* CH adlayer on the Al/Cu-terminated (001) surface of η2-CuAl (axis setting b < c < a), 1.23 nm² cell: rev-vdW-DF2 (remark: not checked against measurements; the surface itself rearranges; at best metastable in rev-vdW-DF2; lies above a mixture of thinner and denser layers in rev-vdW-DF2) average formation energy per adsorbate at a coverage of 10.6 nm⁻², relative to gas-phase CH4 and H2 1.93 eV
* CN adlayer on Al-terminated tetragonal D0₂₃ ZrAl3(110), 1.47 nm² cell: RPBE//rev-vdW-DF2 (remark: not checked against measurements) average formation energy ΔE_form per adsorbed species at 0.7 adsorbates/nm², with gaseous CH4, NH3 and H2 as references 2.33 eV, average formation energy ΔE_form per adsorbed species at 2.7 adsorbates/nm², with gaseous CH4, NH3 and H2 as references 2.59 eV
* layer of adsorbed acetylacetonate ligands on the Al/Ru-terminated RuAl(110) surface, 1.77 nm² cell, acac: acetylacetonate: r2SCAN+rVV10//rev-vdW-DF2 (remark: not checked against measurements; the surface itself rearranges; a forced packing, past saturation; the slab's lower magnetic state isn't used) average formation energy ΔE_form per adsorbed species at 4.5 adsorbates/nm², with gaseous CH4, H2O and H2 as references 5.48 eV
* atomic phosphorus adsorbed as a layer on Al-terminated NiAl(100), 1.0 nm² cell: RPBE//rev-vdW-DF2 (remark: not checked against measurements; lies above a mixture of thinner and denser layers in rev-vdW-DF2) average formation energy per adsorbate at a coverage of 7.0 nm⁻², relative to gas-phase PH3 and H2 -0.86 eV, average formation energy per adsorbate at a coverage of 8.0 nm⁻², relative to gas-phase PH3 and H2 -0.71 eV